Simulation summary

antipolar orthorhombic Hf₀.₅Zr₀.₅O₂ (Pbca) with 3.12% of the cations replaced by Ta and 1.56% of the anions by N (fully relaxed, single Zr₁₆Hf₁₅TaO₆₃N SQS) was studied in r²SCAN+rVV10, where its effective coordination number of Ta equals 6.8, its mean bond length of Ta equals 2.066 Å, its effective coordination number of Hf equals 6.9, its mean bond length of Hf equals 2.135 Å, its effective coordination number of Zr equals 6.8 and its mean bond length of Zr equals 2.150 Å. Within r²SCAN+rVV10, polar orthorhombic (Pca21) Hf₀.₅Zr₀.₅O₂ with Y on 6.25% of the cation sites and Ta on 6.25% of the cation sites ((001) film, +2% epitaxial strain, one Hf₁₄Zr₁₄Y₂Ta₂O₆₄ SQS supercell) is found to have an effective coordination number of Ta of 6.2, a mean bond length of Ta of 2.043 Å, an effective coordination number of O of 3.3 and a mean bond length of O of 2.146 Å. Within r²SCAN+rVV10, polar orthorhombic (Pca21) Hf₀.₅Zr₀.₅O₂ with Y on 12.5% of the cation sites and Ta on 12.5% of the cation sites (fully relaxed, single Hf₁₂Zr₁₂Y₄Ta₄O₆₄ SQS) is found to have an effective coordination number of Ta of 6.4, a mean bond length of Ta of 2.040 Å, an effective coordination number of O of 3.3 and a mean bond length of O of 2.132 Å. anatase-phase TiO₂ in which 4 In and 4 Ta replace Ti atoms in a cell of 8 formula units (lowest-energy config. found, stress = 0, SG P2/c) was studied in r²SCAN+rVV10 (remark: not checked against measurements), where its effective coordination number of Ta equals 5.8, its largest displacement of Ta from its ideal site equals 0.02 Å and its largest displacement of O from its ideal site equals 0.14 Å.